{"compound": "a-GaZnO (Ga:Zn = 2:1)", "system": "Ga atom (bonded to 4 O; 2.52 Å from the defect) at an O vacancy holding one H (charge +1; as H on metal; the missing O was bonded to 2 Ga and 1 Zn; nearest metals Ga at 1.7 Å, Zn at 2.0 Å, Ga at 2.5 Å, Zn at 2.9 Å and Ga at 3.1 Å)", "method": "HSE06 on r2SCAN geometries", "remark": "such values missed their lab check; a learned potential made the glass; includes a lasting rearrangement of the glass", "⁷¹Ga C_Q [MHz]": 25.7}
{"compound": "a-GaZnO (Ga:Zn = 5:1)", "system": "Ga atom (with a share of the trapped electrons; neighbours O at 1.90, 1.93 and 1.94 Å; nearest metal Ga at 2.63 Å; 1.68 Å from the defect) at an O vacancy (charge 0; the missing O was bonded to 3 Ga; nearest metals Ga at 1.6 Å, Ga at 1.7 Å, Ga at 2.3 Å, Ga at 3.2 Å and Ga at 3.3 Å)", "method": "DFT (r2SCAN)", "remark": "such values missed their lab check; a learned potential made the glass; includes a lasting rearrangement of the glass", "⁷¹Ga C_Q [MHz]": -15.9, "quadrupole asymmetry parameter η": 0.39}